hexagonal Au₃Ir₂Zr₃ [P-62m, No. 189] was studied in DFT (r2SCAN), where its E_f equals -0.76 eV atom⁻¹. Within r2SCAN+U, orthorhombic Mn₂CuO₄ [Imma, No. 74] is found to have a DOS effective mass m_d* of the conduction band of 0.31 mₑ, an effective DOS N_c (T = 300 K) of 4.2e+18 cm^-3, an energy separation to the next conduction band of the same spin of 0.46 eV, an energy offset to the CBM of the other spin channel of 1.30 eV, a hole mass of 2.4 mₑ and a density of states effective mass of holes of 2.1 mₑ. NaAg2PtCl8 [P2/m] was studied in r2SCAN+rVV10, where its Ag-4d N(E_F) per eV per Ag atom equals 0.40, its Pt-5d N(E_F) per eV per Pt atom equals 0.035 and its Cl-3p N(E_F) per eV per Cl atom equals 0.16. monoclinic AlGa₃Zn₂ [P2₁/m, No. 11] was studied in DFT (r2SCAN), where its unscreened intraband plasma energy equals 5.30 eV, its smallest principal Drude plasma energy ħω_p equals 3.55 eV, its lowest bulk plasmon energy equals 13.68 eV, its quasi-static Q_LSPR (−ε_1/ε_2) at 633 nm equals 0.46, its total solar absorptance of an opaque surface equals 25 % and its visible light transmission (VLT) through a 10 nm film equals 10 %.